## Co(CH$_2$CHCH$_2$)(CO)$_3$ + (CH$_3$)$_3$CNH$_2$ → Co((CH$_3$)$_3$CNH)(CO)$_3$ + CH$_3$CHCH$_2$ (protonolysis, gas phase)
ωB97X-D3(BJ) results
first reactant's reacting Co–C bond length: 1.99 Å
MBO(Co–C) for the reacting bond in the first reactant: 1.93
Hirshfeld charge of Co in the first reactant: -0.02 e
H–N bond length (reacting bond, second reactant): 1.02 Å
Mayer bond order of the reacting H-N bond in the second reactant: 0.99

## gaseous Co(CO)(NO)(NMe3)⁺, doublet, cation of: carbonyl(nitrosyl)(trimethylamine)cobalt
ωB97X-D3(BJ) results
distance between the central Co atom and a coordinating C atom: 1.927 Å
min. Co-N distance (centre to ligand): 1.840 Å
longest Co(center)–N(ligand) distance: 2.020 Å
C-Co-N bond angle (min.): 102 deg
largest ∠C–Co–N: 149 deg
N–Co–N interatomic angle: 108 deg